Crystal, Symmetry, System, Functional, Remark, Result, measured
RhPtPd6, P4/mmm, -, AM05, -, density of states within about 0.4 eV of the Fermi level 1.702 states/eV per atom, -
ordered In0.75Ga0.25P0.5Sb0.5, P1, "As_{Sb} defect (site 2 of 2), 1 in 8", r²SCAN, -, lattice constant a 4.285 Å; lattice constant b 7.481 Å; lattice constant c 7.483 Å; mean distance from the doped site to its 4 nearest neighbours 2.626 Å; change in volume per atom -1.303 %, -
ZrMoS2Te2, Cm, "2D slab, 1 layer", rVV10, -, cleavage energy 0.48 J/m², -
Hf4Nb2C3N3, P2/m, "V_{Nb}^0 defect (next to 4 C and 2 N), 24-atom cell", GGA-PBEsol, -, density of states within about 0.4 eV of the Fermi level 0.223 states/eV per atom, -
MgV4O8, Pm, "Vac_{O}^0 defect (site 5 of 8), 26-atom cell", GGA-PBEsol, -, density of states within about 0.4 eV of the Fermi level 0.546 states/eV per atom; spin polarisation near the Fermi level 71.31 %; net spin moment of the cell 11.5 μB; largest spin moment on one atom 1.460 μB, -
Ba2YB2O6Cl, P21/m, "La_{Y} defect, 1 in 4", r²SCAN, -, substitution energy 0.66 eV, -
NbC, Amm2, -, SevenNet-0 (machine-learned potential), -, elastic constant C44 85.78 GPa; Poisson's ratio (Hill average) 0.302; longitudinal speed of sound in a polycrystal 7.332 km/s; transverse speed of sound in a polycrystal 3.904 km/s; elastic Debye temperature 568.9 K, "NbC (Fm-3m): Poisson's ratio 0.227; NbC (NaCl type, Fm-3m): Debye temperature 740 K (from elastic constants)"
antiferroelectric PbZrO3, -, "P_{O} defect (site 5 of 5), 1 in 24", mBEEF, -, net spin moment of the cell 1.003 μB; largest spin moment on one atom 0.300 μB, -
AgAlTe2, I-42d, -, DD-r2SCANH, -, calculated widest gap near the Fermi level 2.370 eV; calculated gap between filled and empty levels 2.370 eV, band gap 2.35 eV (chalcopyrite)
kesterite Cu2ZnSnSe4, -, "Cr_{Sn} defect, 20% Cr", HLE16, -, net spin moment of the cell 1.998 μB; largest spin moment on one atom 3.725 μB, -
VSn4S3Se7, P3m1, "In_{Sn} defect (site 2 of 4), 1 in 12", HISS, "doubtful: the cells may differ in a second way, such as a distortion that only some of them made, so their differences needn't come from the stated change", net spin moment of the cell 3.987 μB, -
ordered Ba0.5Sr0.5Fe2Se4, P4/m, -, GGA-PBEsol, not the ground state; doubtful: the cell and its end members may not have kept one structure, energy of mixing from BaFe2Se4 and SrFe2Se4 in the I4/m structure 0.779 meV/atom, -
Bi2Pd (110), Fm-3m, 7.2 Å film, r²SCAN, -, mean distance to the nearest neighbour 2.831 Å; distance between the film's outermost nuclei 4.835 Å; shortest distance between two atoms 2.749 Å, -
BaBiO3, P-1, -, HSE03, -, density of states within about 0.4 eV of the Fermi level 0.007 states/eV per atom, -
NaO, P63/mmc, "Cu_{i}^0 defect, 32-atom cell", GGA-PBEsol, -, net spin moment of the cell 1 μB; largest spin moment on one atom 0.192 μB, -
Cu2ZnSnS4, I-42m, "Nb_{Cu} defect, 1 in 10", r²SCAN, "doubtful: the moment doesn't fit the electron count, so bands are partly filled on this k-mesh", calculated gap between filled and empty levels 0.000 eV, -
CsCuF3, P4/mbm, -, DFT-LDA, doubtful: it includes the strain energy of another functional's geometry, formation energy -2.34 eV per atom, -
FePd6Au5 (010), Cmmm, 6.0 Å film, SevenNet-0 (machine-learned potential), -, surface energy 1.15 J/m², -
Mg5Pd4Ni (101), P4/mmm, 11.8 Å film, HISS, -, calculated band gap 0.00 eV, -
OsAl, -, "(110) film, about 11 Å thick, with Fe for the outermost Os", WC, -, density of states within about 0.2 eV of the Fermi level 0.838 states/eV per atom; spin polarisation near the Fermi level -29.48 %; largest spin moment on one atom 2.245 μB, -
K3Na3Pt3SbTe5, P1, far pair, TM, -, net spin moment of the cell 1.986 μB; largest spin moment on one atom 0.206 μB, -
Fe6Co6NiPd, Amm2, -, GGA-PBEsol, -, mean distance from Ni to its 14 nearest neighbours 2.675 Å, -
HfNi6Sn, P4/mmm, "Sn_{Hf}^0 defect, 32-atom cell, from the pure elements", r²SCAN, -, formation energy 1.56 eV, -
L12 Fe3Ga, -, "Cr_{Ga} defect, 1 in 8", AM05, doubtful: it includes the strain energy of another functional's geometry, substitution energy 1.22 eV, -